r2SCAN gives TaTiVN3 (P3) a ρ(300 K) of 37 micro-ohm cm.
HSE06 gives Ni2Au (No. 139) (remark: doubtful: the cell isn't fully relaxed) an average volume per atom of 14 Å3/atom.
MACE-MPA-0 (machine-learned potential) gives ordered Al0.5In0.5Se (No. 8) a maximum phonon frequency at Γ (simulation cell) of 308.5 cm-1.
B1WC predicts that Zn5BeSSe5 (No. 6) (at 1.5 GPa) has a theoretical Eg (direct) of 2.682 eV.
TASK predicts that B4P3Sb (No. 38) (-0.75% strain applied along the [100] axis) has a theoretical Eg (direct) of 0.710 eV.
PBEsol gives Zn2Mg2SeTe3 (No. 115) (shear strain of +0.75% between the [100] and [001] directions) (remark: without LO-TO splitting) a highest phonon wavenumber at q = 0 (without LO–TO splitting) of 309 cm-1.
HSE06 predicts that BiAg3Se4 (No. 121) has a ΔHf of -0.1 eV atom⁻¹.
r2SCAN gives SrZrO3 (C2/m) (remark: without LO-TO splitting) a highest phonon wavenumber at q = 0 (without LO–TO splitting) of 657 cm-1.